Computed values

[DFT-PBEsol] Ni2Si (P4/nmm): ΔE_f = -0.55 eV per atom; vs measured: Ni2Si (orthorhombic, Pnma): formation enthalpy = -34.1 kcal/mol (298 K)
[BEEF-vdW] Sc5PdNi4 (P4/mmm) (remark: doubtful: it includes the strain energy of another functional's geometry): ΔE_f = -0.58 eV per atom
[r²SCAN+rVV10] double perovskite La2MnNiO6 (P21/c): ΔE_f = -2.92 eV per atom
[TM] V3Ru2Ga2 (R-3m) (remark: doubtful: it includes the strain energy of another functional's geometry): ΔE_f = -0.43 eV per atom
[DFT-PBEsol] monoclinic Zr4Zn2In5 (P2/m): ΔE_f = -0.35 eV per atom
[r²SCAN+rVV10] tetragonal TiW2CrN2 (P4mm) (remark: doubtful: it includes the strain energy of another functional's geometry): ΔE_f = -0.74 eV per atom
[r²SCAN+D3(BJ)-ATM] Hg2Zn5Te7 (Cm): ΔE_f = -0.43 eV per atom
[mBEEF] GaAl4N2P3 (I-4m2) (remark: doubtful: it includes the strain energy of another functional's geometry): ΔE_f = -0.77 eV per atom
[WC] Ba3PbO4 (Amm2) (remark: doubtful: it includes the strain energy of another functional's geometry): ΔE_f = -2.25 eV per atom
[hybrid DFT (HSE06)] tetragonal La2Y4Sn3O2 (I4/mmm) (remark: doubtful: it includes the strain energy of another functional's geometry): ΔE_f = -1.70 eV per atom
[DFT-PBEsol] ZrTa2WC4 (R3m): ΔE_f = -0.57 eV per atom
[vdW-DF3-opt1] orthorhombic Ir3Rh3TiAl (Fmmm) (remark: doubtful: it includes the strain energy of another functional's geometry): ΔE_f = -0.56 eV per atom
[PET-MAD-S 1.6 (machine-learned potential)] tetragonal CaAg4P2 (P42/mnm): ΔE_f = -0.35 eV per atom
[r²SCAN+SOC] Nb2Ti3C5 (C2/m): ΔE_f = -0.94 eV per atom
[PET-OMat-S (machine-learned potential)] tetragonal BaAl2Sn2 (I4/mmm): ΔE_f = -0.30 eV per atom
[DFT-PBEsol] CaNiPd3Ga6 (P-6m2): ΔE_f = -0.59 eV per atom
[DFT-PBEsol] monoclinic Sc3CoRh2Pt6 (C2/m): ΔE_f = -0.87 eV per atom
[DFT (r2SCAN)] tetragonal KReClF5 (I4mm): ΔE_f = -2.33 eV per atom
[r²SCAN+D3(BJ)] tetragonal Ba2HfSe4 (I4/mmm): ΔE_f = -2.05 eV per atom
[PET-OMAD-S (machine-learned potential)] tetragonal CdHg4S5 (I-4): ΔE_f = -0.28 eV per atom
[DFT (r2SCAN)] Ge11C (C2): ΔE_f = 0.37 eV per atom
[DFT-PBEsol] Zn2SiO4-V: ΔE_f = -2.00 eV per atom; vs measured: Zn2SiO4 (R-3): formation enthalpy = -1636.7 kJ/mol, or -2.4233 eV/atom (298 K)
[TPSS] orthorhombic Cs2InBr2Cl3 (Fmm2) (remark: doubtful: it includes the strain energy of another functional's geometry): ΔE_f = -1.57 eV per atom
[SCAN] tetragonal Ca2TiGeO6 (I4/m) (remark: doubtful: it includes the strain energy of another functional's geometry): ΔE_f = -3.04 eV per atom